Simulation summary

Q: What does r2SCAN give for ordered Hf0.5Ti0.5TaB2 (Pmm2, #25)?
A: The electron occupation of the 2p subshell per boron atom is 2.6 and the EF-referenced center of mass of the occupied B 2p partial DOS is -4.03 eV.